Simulation summary

Compound & Symmetry & Theory & Result \\
\hline
BaCu5In2 & Immm & r²SCAN & Ba 5p electron count per atom (filled states) 6.0; occupied Ba 5p band centre relative to E$_F$ -13.34 eV; Cu 3d electron count per atom (filled states) 9.8; occupied Cu 3d band centre relative to E$_F$ -2.90 eV; In 5s electron count per atom (filled states) 1.5; occupied In 5s band centre relative to E$_F$ -5.36 eV \\
LaCo2Al2B & P4/mmm & r²SCAN & La 5d electron count per atom (filled states) 2.4; occupied La 5d band centre relative to E$_F$ -2.42 eV; La 4f electron count per atom (filled states) 0.2; occupied La 4f band centre relative to E$_F$ -1.71 eV; Co 3d electron count per atom (filled states) 7.9; occupied Co 3d band centre relative to E$_F$ -2.13 eV \\
K2Mg(CO3)2·4H2O & P21/c & r2SCAN+rVV10 & O 2p electron count per atom (filled states) 5.0; centre of gravity of the occupied O 2p states with respect to the top of the valence band -3.27 eV \\
Sn$_2$AuPdLa & No. 11 & r²SCAN & Au 5d electron count per atom (filled states) 9.6; occupied Au 5d band centre relative to E$_F$ -5.30 eV; Sn 5s electron count per atom (filled states) 1.5; occupied Sn 5s band centre relative to E$_F$ -7.58 eV; Sn 5p electron count per atom (filled states) 2.8; occupied Sn 5p band centre relative to E$_F$ -3.10 eV \\
InZn$_2$Au$_2$ & No. 127 & r²SCAN & In 5p electron count per atom (filled states) 2.4; occupied In 5p band centre relative to E$_F$ -4.03 eV \\
Ca2NiCu3Ga4 & P-4m2 & r²SCAN & Ga 4p electron count per atom (filled states) 2.7; occupied Ga 4p band centre relative to E$_F$ -2.68 eV \\
C$_{12}$H$_7$F$_4$I$_2$NO & No. 2 & r2SCAN+rVV10 & N 2p electron count per atom (filled states) 2.6; centre of gravity of the occupied N 2p states with respect to the top of the valence band -7.04 eV; I 5p electron count per atom (filled states) 4.8; centre of gravity of the occupied I 5p states with respect to the top of the valence band -1.46 eV; F 2p electron count per atom (filled states) 5.2; centre of gravity of the occupied F 2p states with respect to the top of the valence band -6.43 eV \\
Ti3NbGa & P21/m & r²SCAN & Ga 4p electron count per atom (filled states) 2.6; occupied Ga 4p band centre relative to E$_F$ -2.51 eV \\
strontium mercury ruthenium oxide (SrHgRuO₅) & P6₃/m & r²SCAN & Hg 5d electron count per atom (filled states) 9.7; centre of gravity of the occupied Hg 5d states with respect to the top of the valence band -5.59 eV; Ru 4d electron count per atom (filled states) 5.4; centre of gravity of the occupied Ru 4d states with respect to the top of the valence band -4.98 eV; O 2p electron count per atom (filled states) 4.9; centre of gravity of the occupied O 2p states with respect to the top of the valence band -3.02 eV \\
AlLa$_2$ & No. 189 & r²SCAN & La 5d electron count per atom (filled states) 2.2; occupied La 5d band centre relative to E$_F$ -1.23 eV; La 4f electron count per atom (filled states) 0.1; occupied La 4f band centre relative to E$_F$ -0.76 eV; Al 3p electron count per atom (filled states) 2.1; occupied Al 3p band centre relative to E$_F$ -1.13 eV \\
ReLi$_2$F$_6$ & No. 136 & r²SCAN & Re 5d electron count per atom (filled states) 4.3; centre of gravity of the occupied Re 5d states with respect to the top of the valence band -3.52 eV; F 2p electron count per atom (filled states) 5.6; centre of gravity of the occupied F 2p states with respect to the top of the valence band -5.26 eV \\
Ba$_2$OSe & No. 36 & r2SCAN+rVV10 & Ba 5p electron count per atom (filled states) 6.0; centre of gravity of the occupied Ba 5p states with respect to the top of the valence band -11.38 eV; O 2p electron count per atom (filled states) 5.4; centre of gravity of the occupied O 2p states with respect to the top of the valence band -0.98 eV; Se 4p electron count per atom (filled states) 5.4; centre of gravity of the occupied Se 4p states with respect to the top of the valence band -0.67 eV \\
Ba$_3$BN$_3$ & No. 123 & r²SCAN & Ba 5p electron count per atom (filled states) 5.9; centre of gravity of the occupied Ba 5p states with respect to the top of the valence band -12.82 eV; B 2p electron count per atom (filled states) 1.5; centre of gravity of the occupied B 2p states with respect to the top of the valence band -3.92 eV; N 2p electron count per atom (filled states) 4.5; centre of gravity of the occupied N 2p states with respect to the top of the valence band -2.23 eV \\
CuSc$_3$Si$_3$ & No. 12 & r²SCAN & Sc 3d electron count per atom (filled states) 2.0; occupied Sc 3d band centre relative to E$_F$ -2.01 eV; Cu 3d electron count per atom (filled states) 9.7; occupied Cu 3d band centre relative to E$_F$ -4.10 eV; Si 3p electron count per atom (filled states) 3.3; occupied Si 3p band centre relative to E$_F$ -3.32 eV \\
In$_2$ZnPbBr$_6$ & No. 148 & r2SCAN+rVV10 & Pb 6s electron count per atom (filled states) 2.0; centre of gravity of the occupied Pb 6s states with respect to the top of the valence band -6.99 eV; Pb 6p electron count per atom (filled states) 1.4; Zn 3d electron count per atom (filled states) 10; centre of gravity of the occupied Zn 3d states with respect to the top of the valence band -6.40 eV; In 5s electron count per atom (filled states) 2.0 \\
Mg8NiGa2 & C2/m & r²SCAN & Ni 3d electron count per atom (filled states) 9.2; occupied Ni 3d band centre relative to E$_F$ -1.60 eV; Ga 4s electron count per atom (filled states) 1.7; occupied Ga 4s band centre relative to E$_F$ -6.41 eV; Ga 4p electron count per atom (filled states) 3.9; occupied Ga 4p band centre relative to E$_F$ -2.44 eV \\